Calculated properties

Task: estimate the DFT (LDA) result for the (010) facet of orthorhombic FeNiB in Ima2, orthorhombic (5.0 Å film).
Answer: E_vac − EF 3.90 eV

Q: What does DFT-PBEsol give for the (11-20) facet of rhombohedral Ti2CN in R-3m, rhombohedral (6.0 Å film)?
A: The E_vac − EF is 3.79 eV.

Q: What does DFT-PBEsol give for the (111) facet of fluorite-type platinum dialuminide in Fm-3m, cubic (13.6 Å film)?
A: The E_vac − EF is 4.20 eV.

Task: estimate the DFT-PBE result for the (100) facet of tetragonal TiGeSb in P4/nmm, tetragonal (5.5 Å film).
Answer: E_vac − EF 4.34 eV